- amorphous In₂O₃, metal with a share of the trapped electrons at interstitial H (charge -1; with two electrons trapped on metals): HSE06 ΔSCF on r2SCAN geometries (remark: not checked against measurements; a learned potential made the glass; most sites may ionize in a larger cell; some sites aren't minima in HSE06; most sites include a lasting rearrangement of the glass; most sites are probably less stable than at charge +1) In 3d XPS BE shift variability between sites where the probed atom is In (1 SD, n = 29) 0.24 eV
- amorphous InGaZnO4, nearest metal to an H on metal at interstitial H (charge -1): r2SCAN ΔSCF (remark: not checked against measurements; a learned potential made the glass; some sites include a lasting rearrangement of the glass; most sites probably have a lower form) In 3d XPS BE shift variability between sites where the probed atom is In (1 SD, n = 16) 0.22 eV, Zn 2p XPS BE shift variability between sites where the probed atom is Zn (1 SD, n = 30) 0.24 eV
- a-InGaZnO (In:Ga:Zn = 3:1:2), metal with a share of the trapped electrons at an O vacancy holding one H (charge -1; with two electrons trapped on metals): LAK ΔSCF on r2SCAN geometries (remark: not checked against measurements; a learned potential made the glass; most sites may ionize in a larger cell; some sites include a lasting rearrangement of the glass; most sites are probably less stable than at charge +1) In 3d XPS BE shift variability between sites where the probed atom is In (1 SD, n = 16) 0.33 eV
- amorphous In-Ga-Zn oxide (In:Ga:Zn = 2:1:3), metal atom (of those within 4 Å) whose 1s level changes most at interstitial H (charge +1): r2SCAN ΔSCF (remark: not checked against measurements; a learned potential made the glass) In 3d XPS BE shift variability between sites where the probed atom is In (1 SD, n = 4) 0.46 eV
- a-InGaZnO (In:Ga:Zn = 4:1:1), metal with a share of the trapped electrons at interstitial H (charge -1; with two electrons trapped on metals): HSE06 ΔSCF on r2SCAN geometries (remark: not checked against measurements; a learned potential made the glass; some sites may ionize in a larger cell; some sites aren't minima in HSE06; most sites include a lasting rearrangement of the glass; most sites are probably less stable than at charge +1) In 3d XPS BE shift variability between sites where the probed atom is In (1 SD, n = 23) 0.25 eV
- amorphous In-Ga-Zn oxide (In:Ga:Zn = 10:1:1), metal with a share of the trapped electrons at an O vacancy holding one H (charge -1; with two electrons trapped on metals): LAK ΔSCF on r2SCAN geometries (remark: not checked against measurements; a learned potential made the glass; most sites may ionize in a larger cell; some sites include a lasting rearrangement of the glass; most sites are probably less stable than at charge +1) In 3d XPS BE shift variability between sites where the probed atom is In (1 SD, n = 11) 0.30 eV
- amorphous In-Ga-Zn oxide (In:Ga:Zn = 1:1:4), metal with a share of the trapped electrons at interstitial H (charge -1; with two electrons trapped on metals): LAK ΔSCF on r2SCAN geometries (remark: not checked against measurements; a learned potential made the glass; some sites may ionize in a larger cell; some sites aren't minima in HSE06; some sites include a lasting rearrangement of the glass; most sites are probably less stable than at charge +1) In 3d XPS BE shift variability between sites where the probed atom is In (1 SD, n = 16) 0.20 eV
- a-InGaZnO (In:Ga:Zn = 1:3:6), metal with a share of the trapped electrons at interstitial H (charge -1; with two electrons trapped on metals): r2SCAN ΔSCF (remark: not checked against measurements; a learned potential made the glass; some sites may ionize in a larger cell; some sites include a lasting rearrangement of the glass; most sites are probably less stable than at charge +1) In 3d XPS BE shift variability between sites where the probed atom is In (1 SD, n = 11) 0.28 eV, Zn 2p XPS BE shift variability between sites where the probed atom is Zn (1 SD, n = 10) 0.46 eV